Q: What does transition-state theory on ωB97M-V//r2SCAN+rVV10 give for the reaction C5H9O2* + H* → tBuCOOH at a full inhibitor layer of pivalic acid (bound by tBuCOOH + OH* → C5H9O2* + H2O; 3.6 per nm²) on amorphous Al2O3 with 7.2 OH per nm² (1.11 nm² cell) (remark: r2SCAN+rVV10 missed its lab check on layers' densities and losses; one patch of a glass that a learned potential made; the slab has a lower form)?
A: The Arrhenius activation energy in the forward direction at 250 °C is 0.93 eV, the decadic logarithm of the rate constant for the forward step in s⁻¹ at 250 °C is 4.5, the log10 of the reverse rate constant in s⁻¹ at 250 °C is 8.6, the Arrhenius activation energy of the gaseous product's desorption step, 250 °C is 1.11 eV and the decadic logarithm of the rate constant for release of the gaseous product from the surface in s⁻¹ at 250 °C is 7.5.

Q: What does transition-state theory on r2SCAN+rVV10 give for the reaction C6H12BO3* + H* → C6H13BO3 at a full inhibitor layer of pinacolborane (bound by HBpin + H* → BC6H12O2* + H2; 3.3 per nm²) on amorphous HfO2 with 6.7 OH per nm² (1.19 nm² cell) (remark: this method missed its lab check on layers' densities and losses; one patch of a glass that a learned potential made)?
A: The Arrhenius activation energy in the forward direction at 250 °C is 1.17 eV, the log₁₀(Af/s⁻¹) at 250 °C is 13.0, the decadic logarithm of the rate constant for the forward step in s⁻¹ at 250 °C is 1.7, the log10 of the reverse rate constant in s⁻¹ at 250 °C is 9.0, the Arrhenius activation energy of the gaseous product's desorption step, 250 °C is 1.42 eV and the log10 A (s⁻¹) for desorption of the gaseous product at 250 °C is 18.7.